Relaxed structures from a DFT study of these cases:
- atomic C on the Si-terminated ZrSi2(021) surface; axes c < a < b, 1.6 C atoms/nm²
- subsurface interstitial C under the Si-terminated ZrSi2(021) surface; axes c < a < b, 1.6 C atoms/nm²
- inward diffusion of C at the Si-terminated ZrSi2(021) surface; axes c < a < b, 1.6 C atoms/nm²
- outward diffusion of C at the Si-terminated ZrSi2(021) surface; axes c < a < b, 1.6 C atoms/nm²
- the transition state for diffusion of C into the Si-terminated ZrSi2(021) surface; axes c < a < b, 1.6 C atoms/nm²

They can include metastable forms, forms that only their symmetry keeps from distorting, and reference structures, such as a clean host or a free molecule. Many lattices were held, and may come from another functional. Learned potentials proposed many of the starting structures, and made any amorphous part.

A slab (1 C, 32 Si and 16 Zr atoms), relaxed in rev-vdW-DF2 with the first 16 atoms held:
49
Lattice="8.4584 0 0 -1.6152 7.2137 0 0 0 25.7" pbc="T T F"
Si 7.926 1.775 5.5
Si 7.119 5.381 5.5
Si 4.59 1.028 5.852
Si 3.782 4.634 5.852
Zr 1.922 0.43 6.544
Zr 1.115 4.037 6.544
Zr 6.049 3.248 6.8
Zr 5.241 6.855 6.8
Si 3.381 2.651 7.493
Si 2.574 6.258 7.493
Si 0.045 1.904 7.844
Si -0.763 5.511 7.844
Si 6.331 1.417 8.789
Si 5.524 5.024 8.789
Si 2.995 0.67 9.141
Si 2.187 4.277 9.141
Zr 0.326 0.072 9.842
Zr -0.484 3.681 9.843
Zr 4.459 2.893 10.137
Zr 3.654 6.5 10.137
Si 1.792 2.3 10.801
Si 0.987 5.902 10.795
Si 6.894 1.545 11.134
Si 6.089 5.152 11.136
Si 4.742 1.062 12.115
Si 3.934 4.67 12.11
Si 1.396 0.313 12.454
Si 0.588 3.919 12.456
Zr 6.384 3.325 13.117
Zr 5.582 6.933 13.115
Zr 2.861 2.532 13.414
Zr 2.054 6.144 13.409
Si 0.191 1.938 14.135
Si -0.609 5.548 14.101
Si 4.559 4.807 14.443
Si 5.343 1.197 14.456
Si 3.185 0.725 15.428
Si 2.399 4.318 15.405
Si 7.437 3.571 15.816
Si 6.645 7.159 15.801
Zr 4.754 2.979 16.432
Zr 3.949 6.55 16.432
Zr 1.293 2.193 16.707
Zr 0.509 5.784 16.673
Si 6.36 5.218 17.319
Si 7.121 1.595 17.528
Si 2.67 4.376 17.744
C 5.397 1.204 17.848
Si 3.604 0.815 17.873

A slab (1 C, 32 Si and 16 Zr atoms), relaxed in rev-vdW-DF2 with the first 16 atoms held:
49
Lattice="8.4584 0 0 -1.6152 7.2137 0 0 0 25.7" pbc="T T F"
Si 7.926 1.775 5.5
Si 7.119 5.381 5.5
Si 4.59 1.028 5.852
Si 3.782 4.634 5.852
Zr 1.922 0.43 6.544
Zr 1.115 4.037 6.544
Zr 6.049 3.248 6.8
Zr 5.241 6.855 6.8
Si 3.381 2.651 7.493
Si 2.574 6.258 7.493
Si 0.045 1.904 7.844
Si -0.763 5.511 7.844
Si 6.331 1.417 8.789
Si 5.524 5.024 8.789
Si 2.995 0.67 9.141
Si 2.187 4.277 9.141
Zr 0.33 0.074 9.841
Zr -0.478 3.681 9.845
Zr 4.463 2.894 10.144
Zr 3.656 6.501 10.136
Si 1.8 2.299 10.801
Si 0.994 5.907 10.795
Si 6.895 1.547 11.133
Si 6.088 5.153 11.133
Si 4.752 1.065 12.126
Si 3.942 4.675 12.124
Si 1.397 0.316 12.454
Si 0.586 3.924 12.454
Zr 6.376 3.328 13.118
Zr 5.576 6.931 13.111
Zr 2.867 2.538 13.448
Zr 2.072 6.15 13.417
Si 0.187 1.944 14.063
Si -0.611 5.544 14.091
Si 5.372 1.189 14.485
Si 4.55 4.829 14.483
Si 3.197 0.689 15.415
Si 2.376 4.357 15.413
Si 7.413 3.573 15.812
Si 6.594 7.155 15.81
Zr 4.721 2.956 16.445
Zr 3.928 6.565 16.47
Zr 1.244 2.184 16.644
Zr 0.484 5.788 16.697
Si 7.098 1.584 17.319
Si 6.335 5.221 17.335
Si 3.378 0.806 17.875
Si 2.605 4.332 17.877
C 3.092 2.591 18.005

A slab (1 C, 32 Si and 16 Zr atoms), relaxed in rev-vdW-DF2 with the first 16 atoms held:
49
Lattice="8.4584 0 0 -1.6152 7.2137 0 0 0 25.7" pbc="T T F"
Si 7.926 1.775 5.5
Si 7.119 5.381 5.5
Si 4.59 1.028 5.852
Si 3.782 4.634 5.852
Zr 1.922 0.43 6.544
Zr 1.115 4.037 6.544
Zr 6.049 3.248 6.8
Zr 5.241 6.855 6.8
Si 3.381 2.651 7.493
Si 2.574 6.258 7.493
Si 0.045 1.904 7.844
Si -0.763 5.511 7.844
Si 6.331 1.417 8.789
Si 5.524 5.024 8.789
Si 2.995 0.67 9.141
Si 2.187 4.277 9.141
Zr 0.32 0.066 9.842
Zr -0.492 3.683 9.838
Zr 3.661 6.504 10.142
Zr 4.459 2.894 10.158
Si 1.781 2.296 10.742
Si 0.997 5.907 10.801
Si 6.917 1.545 11.149
Si 6.103 5.162 11.154
Si 4.803 1.032 12.143
Si 3.978 4.727 12.149
Si 1.387 0.283 12.431
Si 0.564 3.943 12.428
Zr 2.92 2.552 13.246
Zr 6.391 3.323 13.163
Zr 5.576 6.937 13.182
Zr 2.022 6.136 13.476
Si 0.156 1.934 14.039
Si -0.633 5.54 14.13
Si 5.261 1.212 14.532
Si 4.493 4.772 14.541
C 1.686 2.27 15.087
Si 2.976 0.823 15.435
Si 2.246 4.135 15.428
Si 7.334 3.562 15.944
Si 6.534 7.126 15.929
Zr 4.671 2.955 16.538
Zr 3.879 6.55 16.493
Zr 0.432 5.774 16.7
Zr 1.166 2.159 17.145
Si 6.996 1.548 17.368
Si 6.258 5.208 17.403
Si 3.422 0.75 17.762
Si 2.609 4.395 17.761

A slab (1 C, 32 Si and 16 Zr atoms), relaxed in rev-vdW-DF2 with the first 16 atoms held:
49
Lattice="8.4584 0 0 -1.6152 7.2137 0 0 0 25.7" pbc="T T F"
Si 7.926 1.775 5.5
Si 7.119 5.381 5.5
Si 4.59 1.028 5.852
Si 3.782 4.634 5.852
Zr 1.922 0.43 6.544
Zr 1.115 4.037 6.544
Zr 6.049 3.248 6.8
Zr 5.241 6.855 6.8
Si 3.381 2.651 7.493
Si 2.574 6.258 7.493
Si 0.045 1.904 7.844
Si -0.763 5.511 7.844
Si 6.331 1.417 8.789
Si 5.524 5.024 8.789
Si 2.995 0.67 9.141
Si 2.187 4.277 9.141
Zr 0.336 0.074 9.83
Zr -0.483 3.681 9.852
Zr 4.463 2.893 10.149
Zr 3.655 6.5 10.171
Si 1.803 2.297 10.791
Si 0.999 5.909 10.796
Si 6.898 1.506 11.114
Si 6.072 5.187 11.113
Si 4.777 1.088 12.185
Si 3.977 4.66 12.188
Si 1.385 0.307 12.465
Si 0.623 3.935 12.453
Zr 6.453 3.335 13.009
Zr 5.544 6.924 13.161
Zr 2.844 2.525 13.418
Zr 2.049 6.147 13.439
Si -0.604 5.566 14.047
Si 0.214 1.92 14.07
Si 5.4 1.293 14.623
Si 4.633 4.739 14.627
C 5.646 3.155 15.066
Si 3.216 0.748 15.471
Si 2.42 4.3 15.461
Si 6.557 7.165 15.831
Si 7.349 3.532 15.941
Zr 3.865 6.547 16.515
Zr 0.413 5.776 16.578
Zr 1.206 2.157 16.658
Zr 4.606 2.927 16.982
Si 7.117 1.502 17.446
Si 6.301 5.286 17.432
Si 3.294 0.663 17.842
Si 2.441 4.408 17.836

A slab (1 C, 32 Si and 16 Zr atoms), relaxed in rev-vdW-DF2 with the first 16 atoms held:
49
Lattice="8.4584 0 0 -1.6152 7.2137 0 0 0 25.7" pbc="T T F"
Si 7.926 1.775 5.5
Si 7.119 5.381 5.5
Si 4.59 1.028 5.852
Si 3.782 4.634 5.852
Zr 1.922 0.43 6.544
Zr 1.115 4.037 6.544
Zr 6.049 3.248 6.8
Zr 5.241 6.855 6.8
Si 3.381 2.651 7.493
Si 2.574 6.258 7.493
Si 0.045 1.904 7.844
Si -0.763 5.511 7.844
Si 6.331 1.417 8.789
Si 5.524 5.024 8.789
Si 2.995 0.67 9.141
Si 2.187 4.277 9.141
Zr 0.324 0.074 9.842
Zr -0.479 3.681 9.84
Zr 4.459 2.893 10.146
Zr 3.651 6.501 10.152
Si 1.801 2.3 10.797
Si 0.995 5.907 10.8
Si 6.896 1.556 11.128
Si 6.088 5.141 11.122
Si 3.945 4.665 12.138
Si 4.769 1.078 12.163
Si 1.398 0.315 12.448
Si 0.592 3.926 12.463
Zr 6.41 3.338 13.13
Zr 5.557 6.921 13.072
Zr 2.867 2.551 13.423
Zr 2.068 6.139 13.429
Si 0.191 1.914 14.057
Si -0.626 5.568 14.065
Si 5.479 1.239 14.531
Si 4.579 4.811 14.49
Si 3.333 0.769 15.402
Si 2.285 4.29 15.465
Si 6.461 7.12 15.715
Si 7.476 3.582 15.967
Zr 3.848 6.519 16.436
Zr 4.733 2.982 16.471
Zr 1.248 1.91 16.618
Zr 0.341 6.041 16.621
C 0.788 3.973 16.705
Si 7.079 1.449 17.345
Si 6.216 5.317 17.374
Si 3.507 0.816 17.782
Si 2.426 4.328 17.882

A slab (1 C, 32 Si and 16 Zr atoms), relaxed in rev-vdW-DF2 with the first 16 atoms held:
49
Lattice="8.4584 0 0 -1.6152 7.2137 0 0 0 25.7" pbc="T T F"
Si 7.926 1.775 5.5
Si 7.119 5.381 5.5
Si 4.59 1.028 5.852
Si 3.782 4.634 5.852
Zr 1.922 0.43 6.544
Zr 1.115 4.037 6.544
Zr 6.049 3.248 6.8
Zr 5.241 6.855 6.8
Si 3.381 2.651 7.493
Si 2.574 6.258 7.493
Si 0.045 1.904 7.844
Si -0.763 5.511 7.844
Si 6.331 1.417 8.789
Si 5.524 5.024 8.789
Si 2.995 0.67 9.141
Si 2.187 4.277 9.141
Zr 0.329 0.072 9.843
Zr -0.478 3.682 9.845
Zr 4.462 2.892 10.144
Zr 3.655 6.502 10.143
Si 1.801 2.297 10.792
Si 0.993 5.905 10.796
Si 6.903 1.549 11.132
Si 6.086 5.152 11.133
Si 4.779 1.068 12.148
Si 3.938 4.674 12.126
Si 1.392 0.309 12.452
Si 0.584 3.925 12.453
Zr 6.378 3.323 13.12
Zr 5.571 6.936 13.11
Zr 2.878 2.52 13.404
Zr 2.064 6.164 13.424
Si 0.195 1.935 14.064
Si -0.617 5.55 14.105
Si 5.39 1.2 14.534
Si 4.573 4.836 14.47
Si 2.342 4.304 15.32
Si 3.202 0.725 15.447
Si 7.378 3.57 15.833
Si 6.578 7.147 15.837
Zr 4.66 3.035 16.45
Zr 3.866 6.484 16.49
Zr 1.223 2.208 16.594
Zr 0.524 5.756 16.671
C 2.634 4.357 17.171
Si 7.102 1.578 17.335
Si 6.33 5.22 17.356
Si 3.402 0.86 17.819
Si 2.781 3.277 18.682

A slab (1 C, 32 Si and 16 Zr atoms), relaxed in rev-vdW-DF2 with the first 16 atoms held:
49
Lattice="8.4584 0 0 -1.6152 7.2137 0 0 0 25.7" pbc="T T F"
Si 7.926 1.775 5.5
Si 7.119 5.381 5.5
Si 4.59 1.028 5.852
Si 3.782 4.634 5.852
Zr 1.922 0.43 6.544
Zr 1.115 4.037 6.544
Zr 6.049 3.248 6.8
Zr 5.241 6.855 6.8
Si 3.381 2.651 7.493
Si 2.574 6.258 7.493
Si 0.045 1.904 7.844
Si -0.763 5.511 7.844
Si 6.331 1.417 8.789
Si 5.524 5.024 8.789
Si 2.995 0.67 9.141
Si 2.187 4.277 9.141
Zr 0.406 0.091 9.685
Zr -0.524 3.671 9.881
Zr 4.43 2.891 10.17
Zr 3.604 6.486 10.164
Si 1.781 2.333 10.793
Si 0.98 5.866 10.802
Si 6.917 1.461 11.224
Si 6.07 5.24 11.226
C 6.422 7.123 11.638
Si 4.688 1.037 12.19
Si 3.876 4.673 12.198
Si 0.464 3.894 12.521
Si 1.254 0.284 12.55
Zr 6.261 3.297 13.174
Zr 2.722 2.503 13.451
Zr 1.9 6.115 13.467
Zr 5.329 6.883 13.454
Si 0.051 1.949 14.214
Si -0.74 5.481 14.211
Si 5.148 1.235 14.614
Si 4.385 4.699 14.618
Si 2.999 0.687 15.488
Si 2.207 4.273 15.482
Si 7.233 3.517 15.936
Si 6.44 7.129 16.036
Zr 3.723 6.523 16.54
Zr 4.518 2.912 16.604
Zr 1.103 2.151 16.766
Zr 0.304 5.741 16.758
Si 6.943 1.586 17.472
Si 6.153 5.13 17.467
Si 3.252 0.726 17.833
Si 2.446 4.349 17.83

A slab (1 C, 32 Si and 16 Zr atoms), relaxed in rev-vdW-DF2 with the first 16 atoms held:
49
Lattice="8.4584 0 0 -1.6152 7.2137 0 0 0 25.7" pbc="T T F"
Si 7.926 1.775 5.5
Si 7.119 5.381 5.5
Si 4.59 1.028 5.852
Si 3.782 4.634 5.852
Zr 1.922 0.43 6.544
Zr 1.115 4.037 6.544
Zr 6.049 3.248 6.8
Zr 5.241 6.855 6.8
Si 3.381 2.651 7.493
Si 2.574 6.258 7.493
Si 0.045 1.904 7.844
Si -0.763 5.511 7.844
Si 6.331 1.417 8.789
Si 5.524 5.024 8.789
Si 2.995 0.67 9.141
Si 2.187 4.277 9.141
Zr 0.304 0.072 9.9
Zr -0.478 3.677 9.893
Zr 4.53 2.906 9.981
Zr 3.607 6.494 10.2
Si 0.945 5.899 10.849
Si 1.741 2.285 10.855
Si 6.799 1.542 11.187
Si 6.001 5.117 11.181
C 3.398 2.656 11.776
Si 4.554 1.122 12.171
Si 3.789 4.538 12.171
Si 1.247 0.245 12.57
Si 0.437 3.925 12.568
Zr 6.276 3.31 13.197
Zr 5.447 6.895 13.198
Zr 1.949 6.122 13.501
Zr 2.608 2.484 13.748
Si -0.006 1.885 14.201
Si -0.744 5.526 14.188
Si 5.226 1.199 14.582
Si 4.44 4.762 14.589
Si 3.106 0.641 15.596
Si 2.28 4.361 15.595
Si 7.269 3.537 15.929
Si 6.465 7.121 15.935
Zr 4.573 2.923 16.602
Zr 3.777 6.533 16.554
Zr 1.145 2.152 16.759
Zr 0.307 5.75 16.794
Si 7 1.571 17.425
Si 6.168 5.16 17.446
Si 3.31 0.725 17.919
Si 2.492 4.37 17.917

A slab (1 C, 32 Si and 16 Zr atoms), relaxed in rev-vdW-DF2 with the first 16 atoms held:
49
Lattice="8.4584 0 0 -1.6152 7.2137 0 0 0 25.7" pbc="T T F"
Si 7.926 1.775 5.5
Si 7.119 5.381 5.5
Si 4.59 1.028 5.852
Si 3.782 4.634 5.852
Zr 1.922 0.43 6.544
Zr 1.115 4.037 6.544
Zr 6.049 3.248 6.8
Zr 5.241 6.855 6.8
Si 3.381 2.651 7.493
Si 2.574 6.258 7.493
Si 0.045 1.904 7.844
Si -0.763 5.511 7.844
Si 6.331 1.417 8.789
Si 5.524 5.024 8.789
Si 2.995 0.67 9.141
Si 2.187 4.277 9.141
Zr 0.313 0.068 9.85
Zr -0.499 3.675 9.861
Zr 4.481 2.893 10.065
Zr 3.647 6.501 10.181
Si 1.725 2.284 10.798
Si 0.98 5.897 10.831
Si 6.935 1.517 11.152
Si 6.12 5.189 11.153
Si 4.754 1.06 12.224
C 4.361 2.875 12.239
Si 3.947 4.681 12.223
Si 1.362 0.311 12.494
Si 0.574 3.915 12.478
Zr 6.385 3.322 13.191
Zr 5.539 6.913 13.169
Zr 2.041 6.139 13.484
Zr 2.721 2.503 13.603
Si 0.11 1.88 14.179
Si -0.634 5.556 14.153
Si 5.47 1.18 14.699
Si 4.642 4.869 14.704
Si 3.244 0.689 15.532
Si 2.418 4.359 15.535
Si 7.405 3.562 15.908
Si 6.589 7.14 15.933
Zr 4.695 2.946 16.579
Zr 3.864 6.547 16.634
Zr 1.257 2.166 16.718
Zr 0.437 5.772 16.73
Si 7.114 1.599 17.411
Si 6.297 5.167 17.437
Si 3.382 0.756 17.874
Si 2.571 4.358 17.876

A slab (1 C, 32 Si and 16 Zr atoms), relaxed in rev-vdW-DF2 with the first 16 atoms held:
49
Lattice="8.4584 0 0 -1.6152 7.2137 0 0 0 25.7" pbc="T T F"
Si 7.926 1.775 5.5
Si 7.119 5.381 5.5
Si 4.59 1.028 5.852
Si 3.782 4.634 5.852
Zr 1.922 0.43 6.544
Zr 1.115 4.037 6.544
Zr 6.049 3.248 6.8
Zr 5.241 6.855 6.8
Si 3.381 2.651 7.493
Si 2.574 6.258 7.493
Si 0.045 1.904 7.844
Si -0.763 5.511 7.844
Si 6.331 1.417 8.789
Si 5.524 5.024 8.789
Si 2.995 0.67 9.141
Si 2.187 4.277 9.141
Zr 0.329 0.074 9.843
Zr -0.477 3.681 9.843
Zr 4.465 2.893 10.141
Zr 3.653 6.502 10.145
Si 1.802 2.299 10.795
Si 0.993 5.908 10.791
Si 6.904 1.547 11.131
Si 6.088 5.153 11.133
Si 4.775 1.076 12.144
Si 3.946 4.67 12.128
Si 1.388 0.319 12.453
Si 0.592 3.917 12.451
Zr 6.39 3.316 13.11
Zr 5.567 6.941 13.119
Zr 2.881 2.527 13.418
Zr 2.065 6.166 13.404
Si 0.202 1.934 14.101
Si -0.617 5.552 14.065
Si 5.381 1.221 14.529
Si 4.592 4.807 14.47
Si 2.348 4.327 15.32
Si 3.203 0.714 15.439
Si 7.382 3.523 15.824
Si 6.586 7.191 15.851
Zr 4.647 3.005 16.483
Zr 3.896 6.481 16.45
Zr 0.442 5.745 16.588
Zr 1.312 2.228 16.674
C 2.64 4.412 17.169
Si 6.305 5.191 17.318
Si 7.14 1.611 17.38
Si 3.449 0.685 17.811
Si 2.291 5.435 18.679

A slab (1 C, 32 Si and 16 Zr atoms), relaxed in rev-vdW-DF2 with the first 16 atoms held:
49
Lattice="8.4584 0 0 -1.6152 7.2137 0 0 0 25.7" pbc="T T F"
Si 7.926 1.775 5.5
Si 7.119 5.381 5.5
Si 4.59 1.028 5.852
Si 3.782 4.634 5.852
Zr 1.922 0.43 6.544
Zr 1.115 4.037 6.544
Zr 6.049 3.248 6.8
Zr 5.241 6.855 6.8
Si 3.381 2.651 7.493
Si 2.574 6.258 7.493
Si 0.045 1.904 7.844
Si -0.763 5.511 7.844
Si 6.331 1.417 8.789
Si 5.524 5.024 8.789
Si 2.995 0.67 9.141
Si 2.187 4.277 9.141
Zr 0.326 0.072 9.841
Zr -0.483 3.68 9.844
Zr 4.46 2.893 10.146
Zr 3.653 6.5 10.143
Si 1.798 2.3 10.801
Si 0.993 5.905 10.8
Si 6.896 1.543 11.131
Si 6.087 5.156 11.129
Si 4.742 1.063 12.13
Si 3.949 4.677 12.139
Si 1.4 0.314 12.45
Si 0.59 3.924 12.459
Zr 6.377 3.323 13.103
Zr 5.584 6.936 13.118
Zr 2.871 2.545 13.432
Zr 2.07 6.145 13.43
Si 0.196 1.946 14.085
Si -0.607 5.543 14.079
Si 5.368 1.205 14.478
Si 4.594 4.824 14.504
Si 3.194 0.722 15.436
Si 2.467 4.34 15.473
Si 7.41 3.564 15.721
Si 6.613 7.159 15.835
Zr 4.746 2.942 16.45
Zr 3.923 6.582 16.438
Zr 1.246 2.261 16.744
Zr 0.483 5.709 16.735
Si 7.082 1.597 17.252
Si 6.294 5.185 17.272
Si 3.435 0.779 17.765
Si 2.788 4.428 17.944
C 0.999 4.015 17.998

A slab (1 C, 32 Si and 16 Zr atoms), relaxed in rev-vdW-DF2 with the first 16 atoms held:
49
Lattice="8.4584 0 0 -1.6152 7.2137 0 0 0 25.7" pbc="T T F"
Si 7.926 1.775 5.5
Si 7.119 5.381 5.5
Si 4.59 1.028 5.852
Si 3.782 4.634 5.852
Zr 1.922 0.43 6.544
Zr 1.115 4.037 6.544
Zr 6.049 3.248 6.8
Zr 5.241 6.855 6.8
Si 3.381 2.651 7.493
Si 2.574 6.258 7.493
Si 0.045 1.904 7.844
Si -0.763 5.511 7.844
Si 6.331 1.417 8.789
Si 5.524 5.024 8.789
Si 2.995 0.67 9.141
Si 2.187 4.277 9.141
Zr -0.5 3.668 9.818
Zr 0.352 0.087 9.854
Zr 4.46 2.878 10.163
Zr 3.645 6.516 10.166
Si 1.782 2.338 10.764
Si 0.988 5.864 10.763
Si 6.884 1.539 11.124
Si 6.13 5.167 11.122
Si 4.055 4.708 12.119
Si 4.694 1.048 12.284
Si 0.476 3.886 12.413
Si 1.391 0.32 12.464
Zr 6.327 3.302 13.111
Zr 5.587 6.94 13.126
C 3.063 0.688 13.325
Zr 2.774 2.784 13.412
Zr 2.059 5.877 13.418
Si 0.149 1.977 14.107
Si -0.656 5.491 14.1
Si 4.573 4.824 14.533
Si 5.703 1.271 14.711
Si 3.292 0.742 15.261
Si 2.438 4.332 15.559
Si 7.405 3.558 15.846
Si 6.595 7.159 15.857
Zr 4.692 2.944 16.497
Zr 3.875 6.559 16.51
Zr 1.259 2.153 16.631
Zr 0.453 5.799 16.638
Si 6.304 5.19 17.348
Si 7.094 1.59 17.364
Si 3.362 0.757 17.674
Si 2.584 4.363 17.862

A slab (1 C, 32 Si and 16 Zr atoms), relaxed in rev-vdW-DF2 with the first 16 atoms held:
49
Lattice="8.4584 0 0 -1.6152 7.2137 0 0 0 25.7" pbc="T T F"
Si 7.926 1.775 5.5
Si 7.119 5.381 5.5
Si 4.59 1.028 5.852
Si 3.782 4.634 5.852
Zr 1.922 0.43 6.544
Zr 1.115 4.037 6.544
Zr 6.049 3.248 6.8
Zr 5.241 6.855 6.8
Si 3.381 2.651 7.493
Si 2.574 6.258 7.493
Si 0.045 1.904 7.844
Si -0.763 5.511 7.844
Si 6.331 1.417 8.789
Si 5.524 5.024 8.789
Si 2.995 0.67 9.141
Si 2.187 4.277 9.141
Zr 0.33 0.073 9.826
Zr -0.466 3.684 9.855
Zr 4.462 2.888 10.149
Zr 3.65 6.505 10.152
Si 1.815 2.291 10.802
Si 1.001 5.922 10.803
Si 6.901 1.54 11.117
Si 6.084 5.158 11.106
Si 3.956 4.673 12.131
Si 4.801 1.078 12.184
Si 0.603 3.929 12.445
Si 1.341 0.296 12.556
Zr 6.35 3.329 13.067
Zr 5.565 6.914 13.083
Zr 2.872 2.5 13.442
Zr 2.043 6.183 13.445
Si 0.112 1.969 14.021
Si -0.691 5.482 14.042
Si 4.571 4.813 14.486
C 2.118 0.48 14.551
Si 5.672 1.273 14.621
Si 2.38 4.316 15.387
Si 3.592 0.811 15.581
Si 7.421 3.564 15.835
Si 6.509 7.132 15.809
Zr 1.305 2.055 16.417
Zr 0.47 5.91 16.438
Zr 4.742 3.033 16.517
Zr 3.937 6.486 16.52
Si 7.155 1.605 17.323
Si 6.373 5.216 17.328
Si 2.529 4.338 17.715
Si 3.387 0.772 17.866
